First-principles data

Ge1 Si2 Sn1(11-20) surface (P3m1, #156), 8.1 Å layer with hydrogen surface passivation by PBE → ionization energy 4.66 eV
Al4 As4 In1 Sb1 (Imm2, #44) by LDA → calculated largest energy gap near the Fermi level 0.867 eV, calculated energy separation between the highest filled and lowest empty states 0.867 eV
S1 Se5 Sn3 (Cm, #8), nanosheet, 1 monolayer by r2SCAN+D3(BJ) → energy of cleavage 0.29 J/m^2
diamond (C), (110)-oriented surface, 6.3 Å layer with hydrogen surface passivation by PBE (remark: doubtful) → calculated Eg^dir 3.813 eV; vs lab value: bulk C (diamond, Fd-3m): smallest direct gap = 7.4 eV (300 K)